Simulation summary

Fe4TiMg (space group No. 216), Mn_Mg, sublattice concentration 1/4 by PET-OMat-S (machine-learned potential) → energy of substitution 0.1 eV
Ru3WTa4 (space group No. 139), Nb_Ta, sublattice concentration 1/16 by MACE-MPA-0 (machine-learned potential) → energy of substitution 0.2 eV